Simulation summary

crystal  space group  case  functional  remark  energy of formation [eV]
Se  P3121  Va_Se^{0} defect, 27-atom supercell at -1% equibiaxial strain parallel to (0001), pure elements as reservoirs  SevenNet-l3i5+D3(BJ) (machine-learned potential)  -  0.9
CaCdSi2O6  C2/c  neutral Cd-on-Ca antisite, 40-atom cell, from the pure elements  SevenNet-0+D3(BJ) (machine-learned potential)  -  4.6
VPt2Si3  Pmc21  Va_Pt^{0} defect (next to 2 Pt, 5 Si and 3 V), 24-atom host supercell, chemical potentials taken from the elemental phases  PBE  doubtful: it includes the strain energy of another functional's geometry  2.4
KSnAs  P63mc  O_i^{0} defect, 24-atom host supercell, chemical potentials taken from the elemental phases  MACE-MPA-0 (machine-learned potential)  -  -2.7
trigonal Te  P3221  Te_i^{0} defect, 27-atom host supercell, chemical potentials taken from the elemental phases  PBE+D4  doubtful  2.3
SiGe  P3m1  Va_Ge^{0} defect, Si-rich case, periodic cell with 36 atoms  MACE-MPA-0 (machine-learned potential)  -  2.8
InAl2N2P  P3m1  P_N^{0} defect (next to 1 Al), 24-atom host supercell, chemical potentials taken from the elemental phases  LDA  doubtful: it includes the strain energy of another functional's geometry  1.7
TiZr2N3  P-3m1  Va_Ti^{0} defect, 24-atom host supercell, chemical potentials taken from the elemental phases  SCAN  doubtful: it includes the strain energy of another functional's geometry  3.3
C16 Al2Cu  -  Va_Cu^{0} defect, Cu-rich case, periodic cell with 24 atoms  PET-OMat-S (machine-learned potential)  -  0.8
WMoS2Te2  P3m1  neutral W vacancy, 24-atom cell, from the pure elements  MACE-MPA-0+D3(BJ) (machine-learned potential)  -  2.1
InGaAlN3  P3m1  In_Ga^{0} defect, -1.5% biaxial epitaxial strain on (0001) (ordered-phase indexing), 24-atom simulation cell, elemental phases as reference  PBEsol  doubtful: it includes the strain energy of another functional's geometry  1.3
Zr3NbC4  R-3m  Va_Zr^{0} defect (site 2 of 2), 32-atom host supercell, chemical potentials taken from the elemental phases  PET-OMAD-S (machine-learned potential)  -  9.3
La2Pd2Cd  P4/mbm  Pd_i^{0} defect, 30-atom host supercell, chemical potentials taken from the elemental phases  optB86b-vdW  doubtful: it includes the strain energy of another functional's geometry  0.2
MnRh2O4  Fd-3m  neutral Rh-on-Mn antisite, 28-atom cell, from the pure elements  PBEsol  -  3.2
Ge3Si3N8  R3  neutral Si interstitial, 28-atom cell, from the pure elements  PET-OMat-S+D3(BJ) (machine-learned potential)  -  6.6
wurtzite AlP  P63mc  neutral Al vacancy, 48-atom cell, P-rich  PBEsol  -  4.0
wurtzite MgO  P63mc  Va_O^{0} defect, Mg-rich case, periodic cell with 36 atoms  SevenNet-0 (machine-learned potential)  -  0.9
Cd5HgS6  Pm  Va_S^{0} defect (site 3 of 6), 24-atom host supercell, chemical potentials taken from the elemental phases  LDA  doubtful: it includes the strain energy of another functional's geometry  2.4
MoSiC2  P63mc  C_Si^{0} defect, 32-atom host supercell, chemical potentials taken from the elemental phases  r2SCAN  doubtful: it includes the strain energy of another functional's geometry  4.0
NbMoS2Se2  P3m1  Va_Se^{0} defect (next to 3 Mo), 24-atom host supercell, chemical potentials taken from the elemental phases  PBE+D3(BJ)  -  3.3
Mg4PbP2As2  P4/mmm  Mg_Pb^{0} defect, 36-atom host supercell, chemical potentials taken from the elemental phases  revPBE+D3(BJ)  doubtful: it includes the strain energy of another functional's geometry  -0.3
Ti3Ta3Ru4Cu2  P-3m1  Va_Ru^{0} defect (8-fold site), 36-atom host supercell, chemical potentials taken from the elemental phases  r2SCAN  -  2.5
Zr3O  P6322  Va_O^{0} defect, Zr-rich case, periodic cell with 24 atoms  MACE-MPA-0 (machine-learned potential)  -  0.1
Be12Ti  C2/m  Va_Be^{0} defect (10-fold site), Ti-rich case, periodic cell with 26 atoms  PBE  doubtful: it includes the strain energy of another functional's geometry  1.6